DFT results

According to HSE06 on r2SCAN geometries, an O atom (bonded to 4 Zn; 3.04 Å from the defect) at an O vacancy holding one H (charge +1; as H on metal; the missing O was bonded to 2 In and 2 Zn; nearest metals Zn at 2.0 Å, In at 2.3 Å, In at 2.3 Å, Zn at 3.0 Å and Zn at 3.1 Å) in amorphous In-Ga-Zn oxide (In:Ga:Zn = 2:1:3) (remark: such values missed their lab check; a learned potential made the glass) has an oxygen-17 quadrupolar coupling C_Q of -2.94 MHz.
At the LAK on r2SCAN geometries level, an O atom (bonded to 4 In; 1.92 Å from the defect) at an O vacancy (charge +2; the missing O was bonded to 3 In and 1 Zn; nearest metals In at 2.0 Å, Zn at 2.2 Å, In at 2.4 Å, In at 2.5 Å and In at 3.5 Å) in a-InZnO (In:Zn = 1:1) (remark: such values missed their lab check; a learned potential made the glass) shows an oxygen-17 quadrupolar coupling C_Q of -2.61 MHz.